Calculated properties

Formula; Symmetry; Case; Functional; Result
orthorhombic Nb3SnC; Cmcm, #63; -; vdW-DF; density of states N(E) averaged over approximately E_F ± 0.4 eV 0.600 states/eV per atom
Ti2PtPdGe2; Pm; neutral Pd-on-Pt antisite (site 3 of 4), 48-atom cell; DFT-r2SCAN; "average outward relaxation of the first-neighbor shell around the defect -0.009 Å; largest host-atom relaxation distance 0.013 Å"
monoclinic MgSn2ZnO4; Pm, #6; neutral Mg antisite on the Sn site (site 1 of 2), pure-element reservoirs, 32-atom supercell; rVV10; defect formation energy -2.30 eV
Na2LiSc6Nb3N12; Fmm2; -; DFT-HSE06; "density 4.728 g/cm^3; average nearest-neighbour interatomic distance 2.071 Å; lattice parameter a 6.308 Å; cell length b 9.036 Å; lattice parameter c 18.96 Å; average bond length from Li to its 6 closest atoms 2.271 Å"